Calculated properties

| Formula | Space group | Functional | Remark | Mixing energy relative to Ta and In in the Im-3m structure [meV atom⁻¹] |
|---|---|---|---|---|
| In3Ta | Fm-3m | revPBE | doubtful: it includes the strain energy of another functional's geometry | 706.9 |
| In5Ta3 | Im-3m | PET-OMAD-S (machine-learned potential) | doubtful: the cell and its end members may not have kept one structure | 420.0 |